Simulation summary

## Mg diffusion in bulk Mo
r²SCAN results
remark: this method missed its lab check
migration barrier of the pair of substitutional Mg and a vacancy on Mo sites: 1.40 eV